Calculated properties

## ZrTaP (zirconium tantalum phosphide) (Pnma)
r²SCAN results
formation energy per atom: -1.13 eV atom⁻¹

## intermetallic AuCd3 (P63cm)
r²SCAN+rVV10 results
formation energy per atom: -0.16 eV atom⁻¹

## Ti6GaSb (titanium gallium antimonide) (Amm2)
r²SCAN results
formation energy per atom: -0.38 eV atom⁻¹

## ZrSnO4 (zirconium tin oxide) (Cmmm)
HSE results
formation energy per atom: -2.61 eV atom⁻¹

## Pb7MnSn8Te16 (lead manganese tin telluride) (Cm)
r²SCAN results
formation energy per atom: -0.37 eV atom⁻¹

## intermetallic BaPd3Tl2 (P6mm)
r²SCAN results
formation energy per atom: -0.49 eV atom⁻¹

## Mg14CdSn (P-6m2)
r²SCAN results
formation energy per atom: -0.04 eV atom⁻¹

## Fe11O12 (P-1)
HSE results
formation energy per atom: -1.56 eV atom⁻¹

## Cu24Ti4OsMo3Se32 (I-42m)
r²SCAN results
formation energy per atom: -0.50 eV atom⁻¹

## Cd2Ru3O8 (cadmium ruthenium oxide) (C2/m)
r²SCAN results
formation energy per atom: -1.15 eV atom⁻¹

## intermetallic CaAg8Zn4 (I4/mmm)
GGA-PBEsol results
formation energy per atom: -0.16 eV atom⁻¹

## CaNb15C8 (calcium niobium carbide) (Cm)
r²SCAN results
formation energy per atom: -0.46 eV atom⁻¹

## CuIn3Se5 (copper indium selenide) (P1)
HSE results
formation energy per atom: -0.62 eV atom⁻¹

## Rb3CrNb4(PO4)8 (P1)
HSE results
formation energy per atom: -2.47 eV atom⁻¹

## KMn5(SeO3)6 (C2/c)
r²SCAN+U results
formation energy per atom: -1.46 eV atom⁻¹

## KPrPdO3 (potassium praseodymium palladium oxide) (C2/m)
r²SCAN results
formation energy per atom: -2.14 eV atom⁻¹

## FeGaTeO6 (P-31c)
HSE results
formation energy per atom: -1.40 eV atom⁻¹

## B82-Zr2Al
r²SCAN results
formation energy per atom: -0.39 eV atom⁻¹

## ScAsS (P4/nmm)
r²SCAN+rVV10 results
formation energy per atom: -1.56 eV atom⁻¹

## Gd2C (gadolinium carbide) (R-3m)
vdW-DF-cx results
formation energy per atom: -0.31 eV atom⁻¹

## Ru2O5 (ruthenium oxide) (C2/c)
r²SCAN results
formation energy per atom: -1.04 eV atom⁻¹

## Ba4Mn3O10 (barium manganese oxide) (Cmce)
r²SCAN results
formation energy per atom: -2.67 eV atom⁻¹

## Hf2Al (I4/mcm)
GGA-PBEsol results
formation energy per atom: -0.25 eV atom⁻¹

## SiAs4Se8 (P-4)
r²SCAN+rVV10 results
formation energy per atom: -0.18 eV atom⁻¹